formula	space group	theory	result
Yb(BH4)2	P42/m	r2SCAN shifted to the HSE06 gap + spin-orbit coupling	long-wavelength refractive index 1.83; ε_∞ 3.33; 589 nm refractive index 1.92; birefringence Δn at long wavelengths 0.041; Δn(589 nm) 0.056; V-number 8.5
Ca3H5Br	Cmcm	r2SCAN shifted to the HSE06 gap	long-wavelength refractive index 1.99; ε_∞ 3.97; 589 nm refractive index 2.07; birefringence Δn at long wavelengths 0.020; Δn(589 nm) 0.028; V-number 18
Br5 Mo1 O1 Rb2	I4mm, no. 107	r2SCAN+U+rVV10 shifted to the HSE06 gap	long-wavelength refractive index 1.94; ε_∞ 3.77; 589 nm refractive index 2.05; birefringence Δn at long wavelengths 0.018; Δn(589 nm) 0.012; optical absorption edge at 1 μm⁻¹ (direct transitions only) 2.65 eV
Cs2KCa2Br7	I4/mmm	r2SCAN+rVV10 shifted to the HSE06 gap	long-wavelength refractive index 1.69; ε_∞ 2.86; 589 nm refractive index 1.72; birefringence Δn at long wavelengths 0.006; Δn(589 nm) 0.006; V-number 35
Fe4 O7 Rb2	P3̄1m, no. 162	r2SCAN+U shifted to the HSE06 gap	long-wavelength refractive index 2.09; ε_∞ 4.37; 589 nm refractive index 2.18; birefringence Δn at long wavelengths 0.063; Δn(589 nm) 0.079; V-number 16
Li1 Pa1 Se4 Y1	Imma, no. 74	r2SCAN+rVV10 shifted to the HSE06 gap	long-wavelength refractive index 2.31; ε_∞ 5.31; 589 nm refractive index 2.48; birefringence Δn at long wavelengths 0.058; Δn(589 nm) 0.032; optical absorption edge at 1 μm⁻¹ (direct transitions only) 2.14 eV
Na2Sm2PaS6	C2/m	r2SCAN+rVV10 shifted to the HSE06 gap	long-wavelength refractive index 2.24; ε_∞ 5.02; 589 nm refractive index 2.42; birefringence Δn at long wavelengths 0.221; Δn(589 nm) 0.457; optical absorption edge at 1 μm⁻¹ (direct transitions only) 1.83 eV
Ba2ZnBiP	P21/m	r2SCAN+rVV10 shifted to the HSE06 gap	long-wavelength refractive index 3.21; ε_∞ 10.3; 589 nm refractive index 3.59; birefringence Δn at long wavelengths 0.780; Δn(589 nm) 0.291; optical absorption edge at 1 μm⁻¹ (direct transitions only) 1.18 eV
Ga2 S1 Te2	Cc, no. 9	r2SCAN+rVV10 shifted to the HSE06 gap	long-wavelength refractive index 3.04; ε_∞ 9.23; 589 nm refractive index 3.33; birefringence Δn at long wavelengths 0.213; Δn(589 nm) 0.512; optical absorption edge at 1 μm⁻¹ (direct transitions only) 1.20 eV
Hf2ON2	P2/c	r2SCAN shifted to the HSE06 gap	long-wavelength refractive index 2.56; ε_∞ 6.55; 589 nm refractive index 2.69; birefringence Δn at long wavelengths 0.160; Δn(589 nm) 0.192; V-number 15
Bi3 I2 Li1 O4	Amm2, no. 38	r2SCAN shifted to the HSE06 gap	long-wavelength refractive index 2.42; ε_∞ 5.88; 589 nm refractive index 2.57; birefringence Δn at long wavelengths 0.125; Δn(589 nm) 0.159; V-number 12
Ac1 Na2 Sc1 Te4	P2/m, no. 10	r2SCAN+rVV10 shifted to the HSE06 gap	long-wavelength refractive index 2.63; ε_∞ 6.93; 589 nm refractive index 3.08; birefringence Δn at long wavelengths 0.188; Δn(589 nm) 0.403; optical absorption edge at 1 μm⁻¹ (direct transitions only) 2.39 eV
H6 Pt1 Sr2	Cmce, no. 64	r2SCAN shifted to the HSE06 gap	long-wavelength refractive index 2.73; ε_∞ 7.46; 589 nm refractive index 4.70; birefringence Δn at long wavelengths 0.817; Δn(589 nm) 3.275; optical absorption edge at 1 μm⁻¹ (direct transitions only) 2.11 eV
Hf1 Pu2 Se6 Tl2	C2/m, no. 12	r2SCAN+rVV10 shifted to the HSE06 gap	long-wavelength refractive index 2.61; ε_∞ 6.81; 589 nm refractive index 2.88; birefringence Δn at long wavelengths 0.167; Δn(589 nm) 0.348; optical absorption edge at 1 μm⁻¹ (direct transitions only) 2.29 eV
Ba1 F6 Ni1	R3̄m, no. 166	r2SCAN+U shifted to the HSE06 gap	long-wavelength refractive index 1.72; ε_∞ 2.95; 589 nm refractive index 1.76; birefringence Δn at long wavelengths 0.016; Δn(589 nm) 0.020; V-number 22
Br6 I1 Pa1	C2/m, no. 12	r2SCAN+rVV10 shifted to the HSE06 gap	long-wavelength refractive index 2.05; ε_∞ 4.19; 589 nm refractive index 2.20; birefringence Δn at long wavelengths 0.538; Δn(589 nm) 0.703; optical absorption edge at 1 μm⁻¹ (direct transitions only) 2.74 eV